DFT (PBEsol) run on cubic Ti4C3N (Pm-3m) finished: square-wire resistivity ρ (w = 8 nm, T = 300 K) = 24.7 μΩ cm
DFT (PBEsol) run on tetragonal InZr (P4/mmm) finished: square-wire resistivity ρ (w = 8 nm, T = 300 K) = 20.3 μΩ cm
DFT (PBEsol) run on NiAs-type TiAs (P63/mmc) finished: square-wire resistivity ρ (w = 8 nm, T = 300 K) = 31.6 μΩ cm
DFT (PBEsol) run on PtCu (P4/mmm) finished: square-wire resistivity ρ (w = 8 nm, T = 300 K) = 17.2 μΩ cm
DFT (PBEsol) run on hexagonal InPt2Sb (P-6m2) finished: square-wire resistivity ρ (w = 8 nm, T = 300 K) = 16.4 μΩ cm
DFT (PBEsol) run on rhombohedral ZnPd3Ca2 (R-3m) finished: square-wire resistivity ρ (w = 8 nm, T = 300 K) = 22.0 μΩ cm
DFT (PBEsol) run on MgPd2Zn (P4/mmm) finished: square-wire resistivity ρ (w = 8 nm, T = 300 K) = 12.8 μΩ cm
DFT (PBEsol) run on cubic PbPd6Ca (Fm-3m) finished: square-wire resistivity ρ (w = 8 nm, T = 300 K) = 43.6 μΩ cm